First-principles data

1. orthorhombic Ag₂Cl₃Na (Immm): GAM formation energy per atom -0.95 eV per atom
2. monoclinic Ba₂GePb (C2): HSE06 calculated energy gap 0.00 eV